Simulation summary

| Compound | Space group | Case | Theory | Remark | Substitution energy [eV] |
|---|---|---|---|---|---|
| orthorhombic YSc4Hf | #38 | Zr substitutional on Y, 1 in 6 | MACE-MPA-0 (machine-learned potential) | - | -0.14 |
| monoclinic CaIrB | #12 | Sr substitutional on Ca, 1 in 12 | PET-MAD-S 1.6 (machine-learned potential) | doubtful | 0.19 |